DFT results

Formula	System	experiment	Method	Theoretical bandgap [eV]
fcc Ir	(1 1 1) slab, 4.5 Å thick	bulk Ir (fcc, Fm-3m): band gap 0 eV (a metal, no gap)	DFT (LDA)	0.00